{"compound": "InGe₃N₃", "space_group": "P2₁/c", "method": "r²SCAN", "volume per atom [Å^3/atom]": 16.6}
{"compound": "La₃GaP₄", "space_group": "Cmc2₁", "method": "r2SCAN+rVV10", "net magnetization [μ_B/atom]": 0.00}